β-Si3N4(0001) (6.0 NH2/nm², 6.0 NH/nm²) after uptake of 5.3 HF/nm², reaction HF(g) → HF(surface, split or whole), A = 1.50 nm² per surface cell / rev-vdW-DF2//r2SCAN+rVV10 (remark: not checked against measurements) / average ΔE of reaction over the coverage range from zero to the present coverage: -1.21 eV / mean differential reaction energy over the coverage step from 4.0 per nm² to this coverage: -1.35 eV
GaN(10-10) with one F on each top Ga and one H on each top N, after 4.1 N per nm² are each replaced by 3 F, reaction N(surface) + 3 HF(g) → 3 F(surface) + NH3(g), A = 0.99 nm² per surface cell / HSE06//r2SCAN+rVV10 (remark: not checked against measurements) / average ΔE of reaction over the coverage range from zero to the present coverage: -1.12 eV / mean differential reaction energy over the coverage step from 3.0 per nm² to this coverage: -1.20 eV
rearranged form of fluorinated monoclinic HfO2(-111), with F, after adsorbing 3.1 HF per nm², reaction HF(g) → HF(surface, split or whole), 1.31 nm² cell / r2SCAN+rVV10 (remark: not checked against measurements; a rebuilt layer, which a real surface needn't reach) / average ΔE of reaction over the coverage range from zero to the present coverage: -1.38 eV / mean differential reaction energy over the coverage step from 1.5 per nm² to this coverage: -1.40 eV
rearranged OH-terminated amorphous SiO2 after adsorption of 1.4 HCl/nm², reaction HCl(g) → HCl(surface, split or whole), A = 1.45 nm² per surface cell / rev-vdW-DF2//r2SCAN+rVV10 (remark: not checked against measurements; a rebuilt layer, which a real surface needn't reach; one patch of a glass that a learned potential made) / mean differential reaction energy over the coverage step from 0.7 per nm² to this coverage: -0.67 eV
bare Ru(0001) following iodine adsorption, 7.9 × 10¹⁴ cm⁻² I added, reaction 1/2 I2(g) → I(surface), A = 0.76 nm² per surface cell / RPBE//r2SCAN+rVV10 (remark: r2SCAN+rVV10 missed its lab check) / average ΔE of reaction over the coverage range from zero to the present coverage: -0.94 eV / mean differential reaction energy over the coverage step from 5.3 per nm² to this coverage: 0.84 eV
initially bare Nb(110), after adsorbing 3.3 S per nm², reaction H2S(g) → S(surface) + H2(g), 0.92 nm² cell / rev-vdW-DF2//r2SCAN+rVV10 (remark: r2SCAN+rVV10 missed its lab check) / average ΔE of reaction over the coverage range from zero to the present coverage: -3.38 eV
initially bare Rh(100), after adsorbing 3.5 Cl per nm², reaction Cl(g) → Cl(surface), 1.15 nm² cell / rev-vdW-DF2//r2SCAN+rVV10 (remark: r2SCAN+rVV10 missed its lab check) / average ΔE of reaction over the coverage range from zero to the present coverage: -3.78 eV
clean ZrN(100) surface after uptake of 4.8 F atoms/nm², reaction HF(g) → F(surface) + 1/2 H2(g), A = 0.84 nm² per surface cell / rev-vdW-DF2//r2SCAN+rVV10 (remark: not checked against measurements) / average ΔE of reaction over the coverage range from zero to the present coverage: -2.10 eV
originally adsorbate-free Si(111) in the (2×2) adatom/rest-atom reconstruction, with 5.2 I nm⁻² added by adsorption, reaction 1/2 I2(g) → I(surface), A = 1.53 nm² per surface cell / r2SCAN+rVV10 (remark: this method missed its lab check on metals; a rebuilt layer, which a real surface needn't reach) / average ΔE of reaction over the coverage range from zero to the present coverage: -1.96 eV / mean differential reaction energy over the coverage step from 3.9 per nm² to this coverage: -1.73 eV
rearranged form of bare monoclinic ZrO2(001), after adsorbing 11.2 HF per nm², reaction HF(g) → HF(surface, split or whole), 1.07 nm² cell / HSE06//r2SCAN+rVV10 (remark: not checked against measurements; a rebuilt layer, which a real surface needn't reach) / average ΔE of reaction over the coverage range from zero to the present coverage: -1.44 eV / mean differential reaction energy over the coverage step from 8.4 per nm² to this coverage: -0.99 eV
diamond(111), with one H on each top C atom, after adsorbing 4.6 H per nm², reaction H(g) → H(surface), 0.88 nm² cell / RPBE//r2SCAN+rVV10 (remark: r2SCAN+rVV10 missed its lab check on metals; a rebuilt layer, which a real surface needn't reach) / average ΔE of reaction over the coverage range from zero to the present coverage: -1.37 eV
bare Ir(100) following fluorine adsorption, 10.2 × 10¹⁴ cm⁻² F added, reaction 1/2 F2(g) → F(surface), A = 1.18 nm² per surface cell / rev-vdW-DF2//r2SCAN+rVV10 (remark: r2SCAN+rVV10 missed its lab check) / average ΔE of reaction over the coverage range from zero to the present coverage: -2.56 eV / mean differential reaction energy over the coverage step from 6.8 per nm² to this coverage: -2.30 eV
rutile SnO2(110), initially clean, with 3.1 adsorbed H per nm², reaction 1/2 H2(g) → H(surface), A = 1.29 nm² per surface cell / RPBE//r2SCAN+rVV10 (remark: not checked against measurements; a rebuilt layer, which a real surface needn't reach; electrons probably enter the slab's conduction band, so it's sensitive to the cell and method; sensitive to the slab's thickness) / average ΔE of reaction over the coverage range from zero to the present coverage: -0.99 eV / mean differential reaction energy over the coverage step from 1.6 per nm² to this coverage: -0.95 eV
Ge(111) with 1 ML on-top Cl (one per top Ge) and 21.7 O/nm² adsorbed, reaction H2O(g) → O(surface) + H2(g), A = 1.25 nm² per surface cell / HSE06//r2SCAN+rVV10 (remark: r2SCAN+rVV10 missed its lab check on metals; a rebuilt layer, which a real surface needn't reach) / average ΔE of reaction over the coverage range from zero to the present coverage: 0.24 eV
initially bare tetragonal SrTiO3(001), TiO2-ended, after replacing 14.9 O per nm² by S, reaction O(surface) + 1/2 S2(g) → S(surface) + 1/2 O2(g), 1.21 nm² cell / RPBE//r2SCAN+rVV10 (remark: not checked against measurements; a rebuilt layer, which a real surface needn't reach) / average ΔE of reaction over the coverage range from zero to the present coverage: 1.68 eV
clean InP(110) surface after uptake of 12.2 Br atoms/nm², reaction 1/2 Br2(g) → Br(surface), A = 1.47 nm² per surface cell / RPA@PBEsol//r2SCAN+rVV10 (remark: r2SCAN+rVV10 missed its lab check on metals; a rebuilt layer, which a real surface needn't reach) / average ΔE of reaction over the coverage range from zero to the present coverage: -1.25 eV
clean 4H-SiC(11-20) after uptake of 0.9 HBr/nm², reaction HBr(g) → HBr(surface, split or whole), A = 1.07 nm² per surface cell / r2SCAN+rVV10 (remark: this method missed its lab check on metals) / average ΔE of reaction over the coverage range from zero to the present coverage: -3.42 eV
fluorinated TiO2 anatase (101) carrying 5.2 atop and 5.2 bridging F per square nanometre, after each of 0.9 O per square nanometre was replaced by 2 F, reaction O(surface) + F2(g) → 2 F(surface) + 1/2 O2(g), A = 1.16 nm² per surface cell / r2SCAN+rVV10 (remark: not checked against measurements; a rebuilt layer, which a real surface needn't reach) / average ΔE of reaction over the coverage range from zero to the present coverage: -3.42 eV
O-precovered W(110) (θ_O = 0.5 ML, 2×1, threefold hollows) after Cl adsorption to a coverage of 14.2 nm⁻², reaction HCl(g) → Cl(surface) + 1/2 H2(g), A = 1.13 nm² per surface cell / r2SCAN+rVV10 (remark: this method missed its lab check; a rebuilt layer, which a real surface needn't reach) / average ΔE of reaction over the coverage range from zero to the present coverage: -0.62 eV
rearranged form of fluorinated α-Al2O3(1-102), with terminal F and bridging F, after replacing 0.8 O per nm² by 2 F each, reaction O(surface) + F2(g) → 2 F(surface) + 1/2 O2(g), A = 1.22 nm² per surface cell / rev-vdW-DF2//r2SCAN+rVV10 (remark: not checked against measurements; a rebuilt layer, which a real surface needn't reach) / average ΔE of reaction over the coverage range from zero to the present coverage: -4.57 eV
bare Au(100) following sulfur adsorption, 11.9 × 10¹⁴ cm⁻² S added, reaction S(g) → S(surface), A = 1.34 nm² per surface cell / r2SCAN+rVV10 (remark: this method missed its lab check; a rebuilt layer, which a real surface needn't reach) / average ΔE of reaction over the coverage range from zero to the present coverage: -3.37 eV